With ωB97M(2)//PBE0-D3(BJ), we obtain for the gas-phase reaction GaH2(NiPr2) → GaH + HNiPr2 (remark: not checked against measurements) a reaction enthalpy at 298 K of 113.1 kJ/mol.
With ωB97M-V//PBE0-D3(BJ), we obtain for the gas-phase reaction Ti(C5Me5)(OMe)3 + HF → Ti(C5Me5)F(OMe)2 + MeOH (remark: not checked against measurements) a reaction enthalpy at 298 K of -49.3 kJ/mol, a Gibbs energy change on reaction at 298 K and 1 bar of -58 kJ/mol, a Gibbs energy change on reaction at 500 K and 1 bar of -64 kJ/mol and a Gibbs energy change on reaction at 700 K and 1 bar of -70 kJ/mol.
With PBE0-D3(BJ), we obtain for the gas-phase reaction WHCl5 → WCl4 + HCl (remark: not checked against measurements) a reaction enthalpy at 298 K of -18.8 kJ/mol and a molar reaction entropy Δ_rS_m at 298 K and 1 bar of 149 J/(mol K).
Calculations on the gas-phase reaction Al(CH3CH(CH2)CH3)2(dmap) → AlH(CH3CH(CH2)CH3)(dmap) + CH3C(CH2)CH3 (dmap: 1-dimethylamino-2-propoxide) with optB88-vdW//PBE0-D3(BJ) (remark: the same calculation in ωB97M-V missed its lab check) yield a reaction enthalpy at 298 K of 93.6 kJ/mol.
With PW6B95-D3(BJ)//ωB97X-D3(BJ), we obtain for the abstraction Al(CH3)3(g) + H(g) → Al(CH2)(CH3)2(g) + H2(g) an enthalpy of reaction at 298 K of -22.0 kJ/mol.
Calculations on the gas-phase ligand-exchange reaction GaF3 + BH3 → GaHF2 + BH2F with ωB97M-V//ωB97X-D3(BJ) (remark: not checked against measurements) yield an enthalpy of reaction at 298 K of -99.4 kJ/mol, a molar Gibbs energy change on reaction at 100 °C and a pressure of 1 bar of -106.7 kJ/mol, a molar Gibbs energy change on reaction at 200 °C and a pressure of 1 bar of -108.5 kJ/mol, a molar Gibbs energy change on reaction at 300 °C and a pressure of 1 bar of -110.3 kJ/mol and a molar Gibbs energy change on reaction at 400 °C and a pressure of 1 bar of -112.0 kJ/mol.
Calculations on the gas-phase reaction MoO2Br2 + SiH(OSiH3)3 → MoH(O)2Br + SiBr(OSiH3)3 (second reactant: a molecular model of a hydride; surface modeled: silica) with CCSD(T)//ωB97X-D3(BJ) (remark: not checked against measurements) yield an enthalpy of reaction at 298 K of 38.4 kJ/mol.
With PBE0-D3(BJ), we obtain for the gas-phase reaction CoHBr → Co + HBr (remark: not checked against measurements) a reaction enthalpy at 298 K of 210.4 kJ/mol and a molar reaction entropy Δ_rS_m at 298 K and 1 bar of 106 J/(mol K).